Calculated properties

Compound	Space group	Case	Functional	Ionisation energy [eV]
HgZnS2	Pmn21	(110) facet, 10.6 Å slab	DFT (PBEsol)	5.83
CsLuTe2	R-3m	(11-20) facet, 6.6 Å slab	DFT (PBEsol)	3.88